Computed values

With DFT (PBE), we obtain for B2 VFe a density of 7.42 g/cm^3, an E_coh of 5.28 eV per atom and a density of states at the Fermi level of 1.27 per eV per atom.

With r2SCAN+rVV10, we obtain for ordered Mg0.5Cd0.5Po (No. 160) a density of 6.22 g/cm^3, a decomposition energy (negative if stable) of 4 meV/atom and an E_coh of 2.52 eV per atom.

Calculations on Zn2AlSbTe2 (No. 44) with hybrid DFT (HSE06) yield a calculated band-gap energy of 2.2 eV.

With r2SCAN+rVV10, we obtain for CaOs3P3 (Fmmm) a mean atomic volume of 17 Å^3/atom.